Calculated properties

1. ReTaS4, sheet: r²SCAN+rVV10 valence band maximum below the vacuum level 5.89 eV
2. molybdenum ditelluride, sheet: GGA-PBE valence band maximum below the vacuum level 4.78 eV